Simulation summary

Task: estimate the PBE result for a sheet of Sb3InSe2Te4 (+0.75% uniaxial strain in its plane, at right angles to a shortest lattice vector).
Answer: in-plane transverse strain -0.153 %

Task: estimate the PBEsol result for a 2D sheet of SbVSe$_4$ (uniaxial strain of +1.6% in the sheet plane, transverse to the shortest primitive vector).
Answer: in-plane transverse strain -1.016 %

Task: estimate the PBEsol result for a 2D sheet of SnHfSeS$_3$ (uniaxially strained by +1% along a shortest lattice vector).
Answer: in-plane transverse strain -0.273 %

Task: estimate the PBE result for a 2D sheet of BiSb$_5$Te$_9$ (uniaxial strain of -1% in the sheet plane, transverse to the shortest primitive vector).
Answer: in-plane transverse strain 0.237 %

Q: What does PBEsol give for a sheet of MnFeSSe (+2.4% uniaxial strain in its plane, at right angles to a shortest lattice vector) (remark: doubtful)?
A: The in-plane transverse strain is -0.581 %.

Task: estimate the PBEsol result for a 2D sheet of ReMoS$_4$ (uniaxially strained by -0.5% along a shortest lattice vector).
Answer: in-plane transverse strain 0.119 %

Task: estimate the PBEsol result for a 2D sheet of SnZrSe$_4$ (uniaxial strain of +1.2% in the sheet plane, transverse to the shortest primitive vector).
Answer: in-plane transverse strain -0.236 %

Q: What does r2SCAN give for a 2D sheet of MnSb$_2$F$_{12}$ (uniaxial strain of +1.5% in the sheet plane, transverse to the shortest primitive vector)?
A: The in-plane transverse strain is -0.457 %.

Task: estimate the PBEsol result for a 2D sheet of SnVSe$_4$ (uniaxial strain of +0.5% in the sheet plane, transverse to the shortest primitive vector).
Answer: in-plane transverse strain -0.111 %

Task: estimate the PBEsol result for a 2D sheet of Al$_4$TeSe$_2$S (uniaxial strain of +4% in the sheet plane, transverse to the shortest primitive vector).
Answer: in-plane transverse strain -0.803 %

Q: What does PBEsol give for a 2D sheet of W$_2$S$_3$Se (uniaxial strain of -1% in the sheet plane, transverse to the shortest primitive vector)?
A: The in-plane transverse strain is 0.203 %.

Task: estimate the PBE result for a sheet of SbVTe4 (-1.5% uniaxial strain in its plane, at right angles to a shortest lattice vector).
Answer: in-plane transverse strain 0.557 %

Task: estimate the PBE result for a 2D sheet of W$_2$Se$_3$S (uniaxially strained by +3% along a shortest lattice vector).
Answer: in-plane transverse strain -0.628 %

Q: What does PBEsol give for a 2D sheet of SnTaSe$_4$ (uniaxially strained by -3% along a shortest lattice vector)?
A: The in-plane transverse strain is 1.280 %.

Task: estimate the r2SCAN result for a 2D sheet of Mo$_3$WS$_8$ (uniaxially strained by +1.5% along a shortest lattice vector).
Answer: in-plane transverse strain -0.381 %

Task: estimate the r2SCAN result for a 2D sheet of Mo$_3$WO$_{12}$ (uniaxial strain of +2% in the sheet plane, transverse to the shortest primitive vector).
Answer: in-plane transverse strain -0.178 %

Task: estimate the PBE result for a 2D sheet of W$_2$Se$_3$Te (uniaxial strain of +2.25% in the sheet plane, transverse to the shortest primitive vector).
Answer: in-plane transverse strain -0.380 %

Task: estimate the PBEsol result for a 2D sheet of BiSbTe$_3$ (uniaxial strain of +0.75% in the sheet plane, transverse to the shortest primitive vector).
Answer: in-plane transverse strain -0.185 %

Task: estimate the PBE result for a 2D sheet of As$_4$P$_3$Br$_3$ (uniaxially strained by -2.4% along a shortest lattice vector).
Answer: in-plane transverse strain 0.337 %

Q: What does PBEsol give for a 2D sheet of GaTe (uniaxial strain of +2% in the sheet plane, transverse to the shortest primitive vector)?
A: The in-plane transverse strain is -0.359 %.

Q: What does PBEsol give for a 2D sheet of BiSb$_3$Se$_2$Te$_4$ (uniaxial strain of -0.8% in the sheet plane, transverse to the shortest primitive vector)?
A: The in-plane transverse strain is 0.192 %.

Task: estimate the PBE result for a 2D sheet of Ge$_2$TeSe (uniaxially strained by +2% along a shortest lattice vector).
Answer: in-plane transverse strain -1.348 %

Q: What does r2SCAN give for a sheet of HfSnS2Se2 (+1% uniaxial strain in its plane, at right angles to a shortest lattice vector)?
A: The in-plane transverse strain is -0.209 %.

Q: What does PBE give for a sheet of PbSnO2 (+2% uniaxial strain in its plane, at right angles to a shortest lattice vector)?
A: The in-plane transverse strain is -1.621 %.